Calculated properties

BiAs3O9 (No. 164) was studied in DFT (r2SCAN), where its bulk modulus equals 125 GPa.